{"formula": "Cs2MoOF5", "sg": "#107", "case": "-3.6% biaxial strain in the (001) plane", "xc": "PBEsol0", "maximum local spin moment [Bohr magnetons]": 0.524, "energy difference ΔE with respect to the unstrained lattice [meV atom⁻¹]": 4.221, "average in-plane stress (σ_xx + σ_yy)/2 (tensile > 0) [GPa]": -0.938}
{"formula": "thortveitite-type scandium pyrogermanate", "xc": "MACE-MPA-0 (machine-learned potential)", "volume per atom [Å3/atom]": 12.9}
{"formula": "Mg2RhAu4", "sg": "#139", "xc": "DFT (PBEsol)", "remark": "without LO-TO splitting", "top zone-centre optical mode [cm-1]": 266}
{"formula": "Hf2TiSe4S2", "sg": "P-1", "xc": "HSE06+D3(BJ)", "volume per atom [Å3/atom]": 21.6}
{"formula": "Li2BaCaP2", "sg": "P-3m1", "xc": "DFT (r2SCAN)", "formation energy per atom [eV per atom]": -1.15}
{"formula": "YScIn2N4", "sg": "R-3m", "case": "+1.6% uniaxial strain along [0001]", "xc": "hybrid DFT (HSE06)", "calculated band gap E_g [eV]": 2.98}
{"formula": "AgZnAsSe4", "sg": "#82", "xc": "r2SCAN+D3(BJ)-ATM", "m_h* (harmonic average over directions) [m0]": 0.283}
{"formula": "SrGeNb2O8", "sg": "C2/m", "xc": "hybrid DFT (HSE06)", "lowest optical-branch frequency at the BZ center (negative for an imaginary mode) [cm-1]": 70.74}
{"formula": "TaRuRhCu", "sg": "Pmmm", "xc": "MACE-MPA-0 (machine-learned potential)", "B_0 [GPa]": 266}
{"formula": "Zr3Ta3SiAs2", "sg": "#189", "xc": "SevenNet-0 (machine-learned potential)", "G_VRH [GPa]": 34.65, "modulus of elasticity (Hill average) [GPa]": 96.55, "C11 [GPa]": 204.8, "C12 [GPa]": 134.2, "C13 [GPa]": 132.0, "C33 [GPa]": 164.0}
{"formula": "NbMo4Pt2Ru", "sg": "#115", "xc": "MACE-MPA-0 (machine-learned potential)", "formation energy per atom [eV per atom]": -0.19}
{"formula": "Ag3NiAl4", "sg": "P4/mmm", "xc": "hybrid DFT (HSE06)", "remark": "without LO-TO splitting", "top zone-centre optical mode [cm-1]": 333}
{"formula": "In3Ga2As2P3", "sg": "#160", "xc": "hybrid DFT (HSE06)", "calculated band gap E_g [eV]": 0.75}
{"formula": "MgScCuZn", "sg": "#216", "xc": "N12-SX", "calculated band gap E_g [eV]": 0.00}
{"formula": "In4BiN3", "sg": "#215", "xc": "PET-OMAD-S (machine-learned potential)", "volume per atom [Å3/atom]": 19.9}
{"formula": "delta-Al3Ni2", "xc": "RPA@r2SCAN", "formation energy per atom [eV per atom]": -0.58, "observed": "formation enthalpy -67.5 kcal/mol (298 K)"}
{"formula": "Pt4Cd", "sg": "#166", "xc": "hybrid DFT (HSE06)", "calculated band gap E_g [eV]": 0.00}
{"formula": "BaLaSi2Ge2", "sg": "P-3m1", "xc": "hybrid DFT (HSE06)", "near-Fermi-level density of states (DOS, window half-width ≈ 0.2 eV) [states/eV per atom]": 0.400}
{"formula": "Cu2TiBr6", "sg": "R-3", "xc": "DFT-LDA", "calculated band gap E_g [eV]": 0.59}
{"formula": "SrAuO2", "sg": "#12", "xc": "SCAN0", "calculated band gap E_g [eV]": 3.82}
{"formula": "Hf2In2N", "sg": "#166", "case": "at 12 GPa", "xc": "HSE12", "near-Fermi-level density of states (DOS, window half-width ≈ 0.2 eV) [states/eV per atom]": 0.267}
{"formula": "thortveitite (scandium disilicate)", "sg": "#12", "case": "+0.5% uniaxial strain along [001]", "xc": "DFT (PBEsol)", "lowest optical-branch frequency at the BZ center (negative for an imaginary mode) [cm-1]": 136.9, "average high-frequency dielectric constant": 3.596, "mean long-wavelength refractive index": 1.896, "observed": "unstrained Sc2Si2O7 (thortveitite, C2/m): refractive index 1.809 (single crystal, at 589 nm, greatest principal value)"}
{"formula": "LiGeP", "sg": "P3m1", "xc": "PET-OMat-S+D3(BJ) (machine-learned potential)", "lowest optical-branch frequency at the BZ center (negative for an imaginary mode) [cm-1]": 165.9}
{"formula": "Cs2Mg2Si2O7", "sg": "#162", "xc": "DFT (r2SCAN)", "effective mass of electrons [m0]": 0.40}